DFT results

Sc2InN3 (P-3m1), -2.4% biaxial strain in the (0001) plane by PET-MAD-S 1.6 (machine-learned potential) -> volume 11 Å³ per atom
GaInAsSb (Pmm2) by r2SCAN -> volume 29 Å³ per atom
Ti₂Sn₃S₇Se₃ (P3m1, no. 156) by PET-OMAD-S+D3(BJ) (machine-learned potential) -> volume 20 Å³ per atom
AgNCO (Cmcm, no. 63), -0.8% biaxial strain in the (010) plane by HSE06+D3 (remark: doubtful: it relaxed to a cell whose proportions differ from the given one's by over 8%) -> volume 16 Å³ per atom